compound, symmetry, method, result
rhombohedral Sr-Pd-Au compound Sr2Pd15Au2, "R-3m, no. 166", r²SCAN, formation energy from the elements -0.25 eV per atom
Mg3ZnIn3, Cmmm, r²SCAN, zinc electric field gradient (Vzz) 1.96 ×10²¹ V/m²; EFG asymmetry parameter η at the Zn site 0.40; magnitude of CQ(Zn) 5.78 MHz; highest zero-field quadrupole resonance frequency of the Zn nuclei 1.68 MHz
Ca2MgAsP, Cmc21, HSE06, calculated minimum direct energy gap 2.24 eV; calculated fundamental gap including spin–orbit effects 1.99 eV
SrGa2P2, P21/c, r²SCAN, mean Bader atomic volume of strontium 19.9 Å³; mean Bader atomic volume of gallium 16.7 Å³; mean Bader atomic volume of phosphorus 29.7 Å³
orthorhombic Ba-La-Mg compound BaLaMg6, "Amm2, no. 38", r²SCAN, barium electric field gradient (Vzz) -2.24 ×10²¹ V/m²; EFG asymmetry parameter η at the Ba site 0.23; magnitude of CQ(Ba) 12.8 MHz; highest zero-field quadrupole resonance frequency of the Ba nuclei 6.45 MHz; lanthanum electric field gradient (Vzz) 4.49 ×10²¹ V/m²; EFG asymmetry parameter η at the La site 0.41
BiSbAs, Cm, r²SCAN+rVV10, nearest-neighbour bond length d(Sb–As) 2.71 angstrom; nearest-neighbour bond length d(Bi–As) 2.81 angstrom; dNN(Sb–Sb) 2.90 angstrom
monoclinic KGdP2O7·2H2O, "P21/c, no. 14", r²SCAN, potassium electric field gradient (Vzz) -2.76 ×10²¹ V/m²; EFG asymmetry parameter η at the K site 0.29; magnitude of CQ(K) 4.02 MHz; highest zero-field quadrupole resonance frequency of the K nuclei 2.04 MHz; gadolinium electric field gradient (Vzz) 7.49 ×10²¹ V/m²; EFG asymmetry parameter η at the Gd site 0.33
YTi2CoIr, I4mm, r²SCAN, mean Bader atomic volume of yttrium 15.7 Å³; mean Bader atomic volume of titanium 11.4 Å³; mean Bader atomic volume of cobalt 21.8 Å³; mean Bader atomic volume of iridium 29.1 Å³
tetragonal Hf-Rh-Zn compound Hf4RhZn, "P4/mmm, no. 123", r²SCAN, volume per atom 19.1 Å³/atom
NiNb3(PO4)6, P1, r²SCAN+U, elastic shear modulus 31.1 GPa; Young's modulus 78.6 GPa; Poisson's ratio ν 0.27; theoretical density 3.22 g/cm³; bulk modulus under hydrostatic loading 55.3 GPa; universal anisotropy 2.1
monoclinic FrRbCu2Te2 (francium rubidium copper telluride), "Cm, no. 8", r²SCAN+rVV10, CBM effective mass 0.28 m0
cubic MnAl2Te4 (manganese aluminum telluride), "Fd-3m, no. 227", r²SCAN+rVV10, density of states effective mass for electrons 0.42 m0; Nc at 300 K 6.8e+18 cm^-3; energy offset of the next same-spin conduction band 0.02 eV; hole effective mass 0.42 m0; hole density-of-states effective mass 0.58 m0; effective density of states for holes at T = 300 K 1.1e+19 cm^-3